First-principles data

RPBE//rev-vdW-DF2 predicts that surface decomposition of SiH₂I* to SiH₂* + I* on the Si termination of NiSi₂(111) (remark: no saddle, as the path falls straight to the products) has an energy of the proposed path's top above the adsorbed reactant of 0.58 eV.
rev-vdW-DF2 gives the reaction Al(CH3CH(CH2)CH3)(Cp)* → Al(CH3CH(CH2)CH3)* + (Cp)* on Al-terminated θ-CuAl2(001) (remark: this method missed its lab check; a bond is so stretched that an adsorbate may be little more than its pieces; the path may not begin at the reactant's pose; no saddle was found on the path) an energy of the proposed path's top above the adsorbed reactant of 0.00 eV.
rev-vdW-DF2 predicts that the reaction SiN(CH3)2* → N(CH3)2* + Si* on Si-terminated tetragonal MoSi2(112) (remark: this method missed its lab check; no saddle, as the path falls straight to the products; the top lies below the separated reactants or products) has an energy of the proposed path's top above the adsorbed reactant of -0.06 eV.
RPBE//rev-vdW-DF2 predicts that the reaction Al(CH3)BrCl* → Al(CH3)Br* + Cl* on Al-terminated Al3Ta(110) (remark: no saddle was found on the path; the top lies below the separated reactants or products) has an energy of the proposed path's top above the adsorbed reactant of 0.34 eV and an energy of the proposed path's top relative to the gas-phase reactant of -0.83 eV.
r2SCAN+rVV10//rev-vdW-DF2 predicts that the reaction Ru(chd)(CO)2* → Ru(chd)(CO)* + CO* on Ru(10-11) (chd: 1,3-cyclohexadiene) (remark: the same calculation in rev-vdW-DF2 missed its lab check; no saddle was found on the path) has an energy of the proposed path's top above the adsorbed reactant of 0.25 eV.
rev-vdW-DF2 predicts that the elementary step Mo(PF₂)(PF₃)* + * → Mo(PF₂)* + PF₃* on Mo(110) (remark: this method missed its lab check; no saddle was found on the path) has an energy of the proposed path's top above the adsorbed reactant of 0.47 eV.
optB88-vdW//rev-vdW-DF2 gives the reaction Al(CH3CH(CH2)CH3)(CH2CHCH2)* → Al(CH3CH(CH2)CH3)* + CH2CHCH2* on Al/Ni-terminated NiAl(110) (remark: the same calculation in rev-vdW-DF2 missed its lab check; no saddle was found on the path) an energy of the proposed path's top above the adsorbed reactant of 0.44 eV.
r2SCAN+rVV10//rev-vdW-DF2 predicts that the reaction Ti(HN(CH3)2)Cp(NH)* → TiCp(NH)* + HN(CH3)2* on N/Ti-terminated TiN(100) (remark: the same calculation in rev-vdW-DF2 missed its lab check; no saddle, as the path falls straight to the products) has an energy of the proposed path's top above the adsorbed reactant of 0.20 eV.
optB88-vdW//rev-vdW-DF2 predicts that the Co(CH₂CHCH)(CO)₃* fragmentation step giving Co(CO)₃* + CH₂CHCH* on a CoSi(100) slab with an Co/Si mixed termination (remark: the same calculation in rev-vdW-DF2 missed its lab check; no saddle, as the path falls straight to the products; the top lies below the separated reactants or products) has an energy of the proposed path's top above the adsorbed reactant of -0.13 eV.
r2SCAN+rVV10//rev-vdW-DF2 predicts that the reaction AlCl2F* → AlCl2* + F* on Al/Co-terminated CoAl(110) (remark: the same calculation in rev-vdW-DF2 missed its lab check; no saddle was found on the path; the slab's lower magnetic state isn't used; the top lies below the separated reactants or products) has an energy of the proposed path's top above the adsorbed reactant of 0.50 eV and an energy of the proposed path's top relative to the gas-phase reactant of -1.78 eV.
RPBE//rev-vdW-DF2 predicts that the reaction Zn(Me-amd)(C2H5)* → Zn(C2H5)* + Me-amd* on Ir(111) (Me-amd: N,N'-dimethylacetamidinate) (remark: no saddle was found on the path; the top lies below the separated reactants or products) has an energy of the proposed path's top above the adsorbed reactant of -0.07 eV and an energy of the proposed path's top relative to the gas-phase reactant of -0.65 eV.
optB88-vdW//rev-vdW-DF2 predicts that the dissociation of SiI₂N(C(CH₃)(NCH₃))(CH₃)* into SiIN(C(CH₃)(NCH₃))(CH₃)* and I* on Si-terminated IrSi(011) (b < a < c setting) (remark: the same calculation in rev-vdW-DF2 missed its lab check; no saddle, as the path falls straight to the products) has an energy of the proposed path's top above the adsorbed reactant of 0.16 eV.
r2SCAN+rVV10//rev-vdW-DF2 gives the reaction RuH(PF3)4* → RuH(PF3)3* + PF3* on Ru/Si-terminated CsCl-type RuSi(110) (remark: the same calculation in rev-vdW-DF2 missed its lab check; no saddle was found on the path) an energy of the proposed path's top above the adsorbed reactant of 0.27 eV.
rev-vdW-DF2 predicts that the dissociation step MoN(CO)₃(ad) → MoN(CO)₂(ad) + CO(ad) on β-Mo₂N(001) with mixed Mo/N termination (remark: this method missed its lab check; no saddle, and the path may rise further) has an energy of the proposed path's top above the adsorbed reactant of 0.39 eV.
rev-vdW-DF2 predicts that CHOH* dissociation to COH* + H* at the (211) surface of rhodium (remark: this method missed its lab check; no saddle, as the path falls straight to the products) has an energy of the proposed path's top above the adsorbed reactant of 0.43 eV.
optB88-vdW//rev-vdW-DF2 predicts that dissociation of adsorbed SiH₃OC(CH₃)(CHC(CH₃)(O)) into adsorbed SiH₂OC(CH₃)(CHC(CH₃)(O)) and an adsorbed H atom on the (111) surface of Ni (remark: the same calculation in rev-vdW-DF2 missed its lab check; a lower, chelated state may have been missed; it probably has a faster way to split; no saddle was found on the path; further bonds break past the saddle) has an energy of the proposed path's top above the adsorbed reactant of 0.00 eV.